Computed values

TiIrSi2 [P4/mmm] by PBE => D_calc 8.862 g/cc, mean NN distance 2.656 Å, unit cell dimension a 3.961 Å, cell parameter along the c axis 3.538 Å, mean distance between the iridium site and the 12 closest atoms 2.704 Å
MoN [#194] by PBEsol => D_calc 9.293 g/cc, mean NN distance 2.147 Å, unit cell dimension a 2.833 Å, cell parameter along the c axis 11.30 Å, d_min(Mo–any atom) 2.132 Å; vs observed: MoN (hexagonal): density 9.2 g/cm³ (298 K)
SrPbTi2O6 [P4/mmm] by PBE => D_calc 6.543 g/cc, mean NN distance 2.134 Å, unit cell dimension a 3.951 Å, cell parameter along the c axis 7.909 Å, mean distance between the titanium site and the 6 closest atoms 1.976 Å
YbSnWO6 [#99] by PBEsol => D_calc 7.935 g/cc, mean NN distance 1.979 Å, unit cell dimension a 3.863 Å, mean distance between the tin site and the 5 closest atoms 2.005 Å
LiMg2Zn [#225] by PBE => D_calc 2.763 g/cc, mean NN distance 2.868 Å, unit cell dimension a 6.624 Å, mean distance between the zinc site and the 8 closest atoms 2.868 Å
BeHg3S3Se [R3m] by PBEsol => D_calc 7.003 g/cc, mean NN distance 2.374 Å, unit cell dimension a 3.995 Å, cell parameter along the c axis 40.45 Å, mean distance between the mercury site and the 4 closest atoms 2.553 Å
BaTiS3 [#194] by PBEsol => D_calc 4.251 g/cc, mean NN distance 2.596 Å, unit cell dimension a 6.654 Å, cell parameter along the c axis 5.732 Å, mean distance between the titanium site and the 6 closest atoms 2.413 Å; vs observed: a = 6.73, c = 5.829 Å (BaNiO3 type, hexagonal axes, may be orthorhombic)
MgZnZr2O6 [R3] by PBE => D_calc 5.129 g/cc, mean NN distance 2.041 Å, unit cell dimension a 5.341 Å, mean distance between the zirconium site and the 6 closest atoms 2.124 Å